When a freestanding Hf0.5Zr0.5O2 membrane with (111) faces and 6 cation layers, derived from the polar oIII polymorph (Pca2_1) (polar axis c, Hf and Zr in alternate planes, with 1 × (OH⁻ added on the positive face and H⁺ added on the negative face), doped with 1 Sr for Hf and 1 O vacancy per 45 Å² cell, dopants in the outermost cation layer at the polarization's positive face) is calculated with PBEsol on r2SCAN+rVV10 geometries (remark: not checked against measurements; includes a lasting rearrangement of the host; sensitive to the arrangement of H), the doping-induced change in the vacuum level difference (positive polar surface minus negative polar surface) is -0.94 eV.

We ran PBEsol on r2SCAN+rVV10 geometries on a free-standing ZrO2 slab (parent phase: tetragonal P42/nmc, orientation: (101), cation layers: 6) (indexed on a 3.6 × 3.6 × 5.2 Å cell, with 2 H2O taken up on each face, doped with 1 Ge for Zr per 45 Å² cell, dopants in the second cation layer) (remark: not checked against measurements; sensitive to the arrangement of H) and found that its doping-induced change in the vacuum level difference (dopant-side surface minus opposite surface) is 0.23 eV.

We ran LDA on r2SCAN+rVV10 geometries on an unsupported 6-cation-layer Hf0.5Zr0.5O2 (-111) slab cleaved from the monoclinic P21/c phase (Hf and Zr in alternate planes, with 2 H2O taken up on each face, doped with 1 La for Hf and 1 interstitial H per 44 Å² cell, dopants in the middle layers) (remark: not checked against measurements; sensitive to the arrangement of H; its sign can depend on which middle layer the dopants took) and found that its change in vacuum level difference upon doping (initially higher-E_vac face minus initially lower-E_vac face) is -0.63 eV.